{"compound": "lone W adatom on Mo(110) with 0.5 ML of O preadsorbed at threefold hollows in a (2×1) pattern", "system": "including any reaction with the surface", "method": "RPBE", "remark": "the same calculation in r2SCAN+rVV10 missed its lab check; it reacts with the surface, and a lower structure may well be missing", "binding energy against the free atom (positive if bound) [eV]": 5.44}
{"compound": "single Ti atom adsorbed on the bare (-111) surface of monoclinic HfO2", "system": "unreacted with the surface", "method": "rev-vdW-DF2", "remark": "the same calculation in r2SCAN+rVV10 missed its lab check; rests on an intact structure that is metastable against reacting with the surface", "binding energy against the free atom (positive if bound) [eV]": 2.89}